Q³ α-cristobalite SiO$_{2}$(101) surface (4.9 SiOH nm⁻²), band of the Si-O stretch of OH bonded to Si (mixed with the bend of OH bonded to Si; motion of the slab's own bonds; one mode per cell) at the reacting site before the step Hf-O-H* + Zr(NMe2)4 → Hf-O-Zr(NMe2)3* + HNMe2 (earlier: HfCl4 binds at O-H and loses Cl as HCl, then H2O replaces the grafted group's Cl with OH, releasing HCl (three times)), 1.6 nm² surface cell / rev-vdW-DF2 / mean length of the stretching bonds 1.628 Å